First-principles data

interstitial H near the HfO2–InP(001) interface (In-terminated InP), 1.3 Å into the InP from interface 2, the lower cation-terminated (001) face of InP against HfO2, bonded to 1 O at charge +1, bonded to 1 Hf + 1 In at charge -1 by r2SCAN meta-GGA (remark: one site in one model; one charge is only metastable; its depth differs with its charge; the same calculation in HSE06 missed its lab check) → transition level above valence band of InP (+1/0) 2.80 eV, transition level above valence band of InP (+1/-1) 1.67 eV
a P vacancy near the interface of Al2O3 on In-terminated InP(001), 7.9 Å into the InP from interface 2, the lower cation-terminated (001) face of InP against Al2O3, at a site bonded to 4 In by TASK (remark: one site in one model; a metastable level in HSE06; the same calculation in HSE06 missed its lab check) → transition level above valence band of InP (+3/+2) 0.13 eV, transition level above valence band of InP (+1/0) 0.90 eV, transition level above valence band of InP (0/-1) 0.64 eV